A neutral Si vacancy defect (Vac_{Si}) (site 3 of 7) in ordered Ge₀.₁₂₅Si₀.₈₇₅ in Pm (32-atom simulation cell, Ge-rich chemical potentials) was studied in PBEsol (remark: doubtful), where its defect formation energy equals 3.19 eV.

TlInGeCl₃I₃ in R3m was studied in revPBE, where its calculated band gap equals 0.26 eV.

the (101̄0) SnO₂ surface in P3₁21 (7.6 Å thin film) was studied in PW91 (remark: doubtful: it includes the strain energy of another functional's geometry), where its surface energy γ equals 0.78 J m-2.

A substitutional Al impurity at the Ge site (Al_{Ge}) in GeSi₂O₆ in C2 (with 25% aluminum) was studied in PBEsol, where its total magnetization of the cell equals 0.999 Bohr magnetons and its largest local magnetic moment (spin contribution) equals 0.151 Bohr magnetons.